DFT results

compound & symmetry & theory & energy of formation [eV per atom] \\
\hline
TiTaN & No. 65 & PET-OMat-S (machine-learned potential) & -1.12 \\